First-principles data

compound	method	remark	transition-state Mo–F bond length for the bond being broken [Å]	F···H distance in the TS geometry (bond making) [Å]	modulus of the imaginary harmonic frequency of the transition structure on a rigid slab [1/cm]	net charge on the adsorbate at the saddle point (Bader partitioning) [e]	ZPVE correction to the forward barrier height [eV]
surface reaction MoF$_5$_ads + H_ads → MoF$_4$_ads + HF_ads on Si-terminated Mo$_5$Si$_3$(110)	rev-vdW-DF2	a much lower path may exist	2.10	1.25	1057	-1.29	-0.09